First-principles data

1. GaSnSb (space group No. 164), -1.5% uniaxial strain along [1-100]: DFT-r2SCAN (remark: without LO-TO splitting) highest-frequency Γ mode without LO–TO splitting 245 cm^-1
2. Cs$_2$ZnH$_4$ (space group No. 139): DFT-PBEsol lowest ω$_{opt}$(Γ) (< 0 if imaginary) -322.7 cm^-1, mean high-frequency relative permittivity 5.068, n$_{avg}$ (long-wavelength limit, mean over directions) 2.251, signed birefringence (n$_ε$ − n$_ω$) -0.261
3. Be$_2$Cd$_3$STe$_4$ (space group No. 44): DFT-HSE06 highest Γ-point phonon frequency of the simulation cell 524.2 cm^-1, excess enthalpy over a mechanical mixture of Imm2 Be$_5$STe$_4$ and Imm2 Cd$_5$STe$_4$ 27.13 meV/atom
4. AuAgAl$_2$ (space group No. 123): DFT-HSE06 (remark: doubtful: it includes the strain energy of another functional's geometry) ΔE$_f$ -0.13 eV/atom
5. NiSn (space group No. 194), on the lattice of PtSn: DFT-PBEsol density of states N(E) averaged over approximately E$_F$ ± 0.2 eV 0.699 states/eV per atom, average Fermi velocity 5.537 10⁵ m/s, largest single-site spin moment (m$_{max}$) 0.000 Bohr magnetons
6. LaAuGa2 (space group R-3m), -1.5% biaxial strain in the (0001) plane: PET-MAD-S 1.6 (machine-learned potential) (remark: without LO-TO splitting) highest-frequency Γ mode without LO–TO splitting 187 cm^-1
7. In$_2$GaNAs$_2$ (space group No. 119): HISS theoretical E$_g$ 0.00 eV
8. Al$_5$NAs$_4$ (space group No. 44): DFT-r2SCAN (remark: without LO-TO splitting) highest-frequency Γ mode without LO–TO splitting 658 cm^-1
9. Pb$_2$Ti$_3$O$_8$ (space group No. 12), +1% biaxial strain in the (010) plane: DFT-r2SCAN lowest ω$_{opt}$(Γ) (< 0 if imaginary) 70.16 cm^-1, mean high-frequency relative permittivity 5.499, n$_{avg}$ (long-wavelength limit, mean over directions) 2.345
10. Ta$_2$SiC (space group No. 166): PET-MAD-S 1.6 (machine-learned potential) ΔE$_f$ -0.51 eV/atom
11. barium pyroarsenate (space group No. 74): SevenNet-l3i5 (machine-learned potential) Debye characteristic temperature from elastic data 471.2 K
12. AgAu$_5$In$_2$ (space group No. 139): SevenNet-0 (machine-learned potential) cell volume per atom 19.0 Å³ per atom